With DFT (r2SCAN), we obtain for SrMg9Ga3(010) [C2/m] (top layer SrMgGa, then 2 Mg) a workfunction of 3.0 eV.
With hybrid DFT (HSE06), we obtain for a substitutional Ni impurity at the In site (Ni_{In}) in In(SeO3)(OH) [P-1] (atomic position 2i: 0.11, 0.02, 0.19) a (0/1+) thermodynamic transition level above the valence band edge of 0.39 eV, a (0/1+) thermodynamic transition level below the conduction band edge of 4.77 eV, a (1−/0) thermodynamic transition level above the valence band edge of 1.17 eV and a (1−/0) thermodynamic transition level below the conduction band edge of 4.00 eV.
With RPA+ on HSE06's orbitals, we obtain for interstitial He diffusion in indium phosphide (zinc-blende, q = 0) a migration barrier in all three dimensions of 0.54 eV.
Calculations on Br vacancy in Y3O4Br [Cmcm] (in the growth that favours it most) with r2SCAN with HSE06 band edges yield a formation energy E_f of the defect with charge +1 for a Fermi level at the top of the valence band of -3.15 eV, a formation energy E_f of the defect with charge 0 for a Fermi level at the top of the valence band of 1.01 eV, a formation energy E_f of the defect with charge -1 for a Fermi level at the top of the valence band of 5.91 eV, a formation energy E_f of the defect with charge -2 for a Fermi level at the top of the valence band of 11.75 eV and a formation energy E_f of the defect with charge -3 for a Fermi level at the top of the valence band of 18.11 eV.
With DD-RSH-CAM, we obtain for Zr on Ba's site in BaZr4(PO4)6 [R-3] a (1+/2+) thermodynamic transition level above the valence band edge of 4.57 eV, a (1+/2+) thermodynamic transition level below the conduction band edge of 4.47 eV, a (0/1+) thermodynamic transition level above the valence band edge of 5.87 eV and a (0/1+) thermodynamic transition level below the conduction band edge of 3.17 eV.
With hybrid DFT (HSE06), we obtain for the (010) surface of Bi3NbO7 [C2221] (ending in O (out of 4 O) over 2 Bi, 3 O (out of 4 O) and 2 O, from the bulk band edges) an electron affinity (EA) of 2.4 eV.
With DFT (r2SCAN), we obtain for a random alloy of Ti2GaC0.25N0.75 [P63/mmc] an E_form of -1.2 eV/atom.
With hybrid DFT (HSE06), we obtain for cubic zirconium oxysulfide(110) (top layer S, then ZrOS, from the bulk band edges) an electron affinity (EA) of 3.5 eV.
With DFT (r2SCAN), we obtain for AgInSbS4(011) [Imma] (top layer half a plane of In, then Ag) a workfunction of 5.2 eV.
With r2SCAN with HSE06 band edges, we obtain for NaW2O5(AsO4) [P2_12_12_1] a p-type pinning level above the valence band edge of 2.49 eV.
With DFT (r2SCAN), we obtain for a neutral missing Cr atom (v_{Cr}) in LaCrGe3 [P6_3/mmc] (Cr-rich limit) a formation enthalpy of 0.7 eV.
With DFT (r2SCAN), we obtain for CsSi(P2O7)F(100) [P2_1] (top layer O, then F, O and Si) a surface relaxation Δz of the outer O atoms (relative to the slab center, outward positive) of 0.16 Å.